SiO₂(101) surface in the α-cristobalite phase with a silanol number of 4.9 OH/nm² (single silanols), etch step (*O)SiF3 + HF(g) + H2O(g) → *OH + H2O(g) + SiF4(g) (HF breaking the last Si-O back bond, with H2O as the proton's relay), 1.63 nm² cell by RPBE//r2SCAN+rVV10 (remark: r2SCAN+rVV10 missed its lab check on barriers; a barrierless path may exist; a higher saddle may lie on the way; the saddle covers only a later part of the step; the saddle covers only part of the step) → activation barrier (from the adsorbed state) 0.84 eV, transition-state energy (relative to the separated reactants) 0.10 eV, reverse barrier (from the adsorbed products) 0.69 eV, overall barrier (largest rise from any state to a later one, desorption included) 0.84 eV